MACE-MPA-0 (machine-learned potential) gives a (111) slab of Cs2SnI6 [Fm-3m, cubic] (6.7 Å thick) a surface energy of 0.0 J m-2.